DFT results

r2SCAN-D4//ωB97X-D3(BJ) gives the gas-phase ion-pair formation e⁻ + AlH2(SiMe3) → AlH2⁻ + SiMe3⁺ + e⁻ (remark: not checked against measurements) a thermodynamic energy threshold E$_{thr}$ at 0 K of 8.04 eV. HSE06 hybrid DFT predicts that the Si$_\text{i}$ defect in low quartz (silicon dioxide) (charge +1, spin 1/2, about C1 symmetry, nucleus: O with 2 Si at 1.60 to 1.64 Å, 2.78 Å from the atom with the most spin) (remark: the state is in doubt) has a ¹⁷O HFC principal value A$_{ii}$ (lowest in magnitude) of -27.2 MHz, a ¹⁷O A-tensor eigenvalue of intermediate magnitude of -27.5 MHz, a largest-magnitude principal value of the ¹⁷O hyperfine tensor of -49.5 MHz and a core-polarisation term of the isotropic ¹⁷O HFCC of 5.29 MHz.